Calculated properties

La4SnTe2Se in P2/m; r2SCAN+rVV10; Se 4p orbital occupancy per atom: 4.5; selenium 4p band centre (filled states only, Fermi level at zero): -4.26 eV
BaAg2F5 in C2/m; r2SCAN+rVV10; Ag 4d orbital occupancy per atom: 9.6; silver 4d band centre (filled states only, Fermi level at zero): -2.24 eV; Ba 5p orbital occupancy per atom: 6.0; barium 5p band centre (filled states only, Fermi level at zero): -11.21 eV; F 2p orbital occupancy per atom: 5.7; fluorine 2p band centre (filled states only, Fermi level at zero): -3.90 eV
ThCr2Si2-type BaRu2As2; r2SCAN; Ba 5p orbital occupancy per atom: 6.0; barium 5p band centre (filled states only, Fermi level at zero): -14.05 eV; Ru 4d orbital occupancy per atom: 7.6; ruthenium 4d band centre (filled states only, Fermi level at zero): -2.42 eV; As 4s orbital occupancy per atom: 1.6; arsenic 4s band centre (filled states only, Fermi level at zero): -11.69 eV
Ti4Nb2Zn3C3 in C2/c; r2SCAN; C 2p orbital occupancy per atom: 3.3; carbon 2p band centre (filled states only, Fermi level at zero): -3.88 eV